Simulation summary

| compound | case | theory | remark | shift of the electron barrier (positive if the effective work function rises) [eV] |
|---|---|---|---|---|
| Hf on Mo's site in a stack of monoclinic HfO2(010) between Mo(110) electrodes with 5.6 more O per nm² | outermost electrode layer at interface 1, site coordinated by 9 Mo + 2 O, 9.4×10¹³ cm⁻² | HSE06 | one site in one model; only its sign was checked against measurements | 0.00 |
| Ti site occupied by Al in a stack of amorphous ZrO₂ between two TiN(001) contacts with an extra 5.2 O per nm² | outermost electrode layer at interface 1, site coordinated by 5 N + 1 O, 8.6×10¹³ cm⁻² | PBEsol | one site in one model; another form of the defect shifts it differently; only its sign was checked against measurements | 0.04 |
| interstitial Cl in a heterostructure of monoclinic HfO₂(001) between Ti₃AlC(001) electrodes | interface #1, 1.9 Å from the electrode's outermost atomic layer, 7.5×10¹³/cm² | HSE06 | one site in one model; another form of the defect shifts it differently; includes a false magnetism of the electrode; only its sign was checked against measurements | -0.05 |
| Al on N's site in a stack of amorphous Ta2O5 between TiN(001) electrodes with 5.2 more O per nm² | 1.5 Å from the electrode's outer plane at interface 1, at a site bonded to 5 Ti, 8.6×10¹³ per cm² | r2SCAN | one site in one model; the defect moves or rebonds away from this site; includes a wider rearrangement of the stack; only its sign was checked against measurements | -0.51 |
| extra C atom at an interstitial site in a stack of amorphous HfO₂ between TiN(001) electrodes | in the terminating plane of the electrode at interface 1, density 8.6×10¹³ cm⁻² | r2SCAN | one site in one model; only its sign was checked against measurements | 0.16 |